Simulation summary

At the PET-OMat-S+D3(BJ) (machine-learned potential) level, Ga2TeSe in No. 187 (+2.4% (0001) biaxial strain) shows a lowest optical phonon at the zone centre (negative if imaginary) of 19.82 cm⁻¹.
According to PET-OMat-S+D3(BJ) (machine-learned potential), TaLi2SbO6 in No. 146 has a lowest optical phonon at the zone centre (negative if imaginary) of 161.5 cm⁻¹.
At the PET-MAD-S 1.6+D3(BJ) (machine-learned potential) level, Co2GeSi in P21 shows a lowest optical phonon at the zone centre (negative if imaginary) of 123.3 cm⁻¹.
According to PBEsol, rutile-type zirconium dioxide in No. 136 (-1.5% (001) biaxial strain) has a lowest optical phonon at the zone centre (negative if imaginary) of 80.86 cm⁻¹, a mean electronic relative permittivity of 5.179, a long-wavelength refractive index (mean over directions) of 2.276 and a birefringence (extraordinary less ordinary index) of 0.136. In experiments on unstrained ZrO2 (baddeleyite, P21/c), the size of the birefringence is 0.07 (single crystal, at 589 nm). In experiments on unstrained ZrO2 (phase not stated), the electronic permittivity is 4.8 (from refractive index squared) and the refractive index is 2.05.
At the r²SCAN level, Re2Hf in No. 194 shows a lowest optical phonon at the zone centre (negative if imaginary) of 73.54 cm⁻¹.
At the SevenNet-l3i5 (machine-learned potential) level, In2Lu3P5 in No. 12 shows a lowest optical phonon at the zone centre (negative if imaginary) of 50.07 cm⁻¹.
According to SevenNet-0 (machine-learned potential), Sc2InYO6 in No. 155 has a lowest optical phonon at the zone centre (negative if imaginary) of -175.0 cm⁻¹.
At the PBE+U level, WZn6O8 in No. 225 (remark: doubtful) shows a lowest optical phonon at the zone centre (negative if imaginary) of 41.00 cm⁻¹.
At the PET-OMat-S (machine-learned potential) level, EuBa2Si6 in No. 164 shows a lowest optical phonon at the zone centre (negative if imaginary) of 62.98 cm⁻¹.
According to PET-OMat-S (machine-learned potential), Sn2SSe in R-3m (-0.5% biaxial strain in the (11-20) plane) has a lowest optical phonon at the zone centre (negative if imaginary) of -43.17 cm⁻¹.
According to PBE, a two-dimensional (2D) nanosheet of manganese iodide (lattice fixed to that of MgI2) has a lowest optical phonon at the zone centre (negative if imaginary) of 58.60 cm⁻¹.
According to bond-order (force field), ZnCdTe2 in No. 115 (ε_biax = +2.4% in the (110) plane, all other strains zero) has a lowest optical phonon at the zone centre (negative if imaginary) of 84.46 cm⁻¹.
According to SevenNet-0 (machine-learned potential), Mg2SrSn2S5 in I4/mmm has a lowest optical phonon at the zone centre (negative if imaginary) of -77.51 cm⁻¹.
At the MACE-MPA-0 (machine-learned potential) level, AgPd3 in No. 139 shows a lowest optical phonon at the zone centre (negative if imaginary) of 116.3 cm⁻¹.
At the r²SCAN level, MoSiAs in P4/nmm shows a lowest optical phonon at the zone centre (negative if imaginary) of 125.5 cm⁻¹.
At the PET-OMat-S (machine-learned potential) level, NiW in No. 123 shows a lowest optical phonon at the zone centre (negative if imaginary) of 165.4 cm⁻¹.